* cubic ThGe(100) on an orthorhombic NaAlF4(010) substrate: r²SCAN+rVV10 shortest nearest-neighbor distance across the interface 2.98 Å, interface dipole potential step ΔV 1.21 eV
* hexagonal C(0001) on an orthorhombic BaGeO3(001) substrate: r²SCAN+rVV10 shortest nearest-neighbor distance across the interface 2.99 Å, interface dipole potential step ΔV -0.16 eV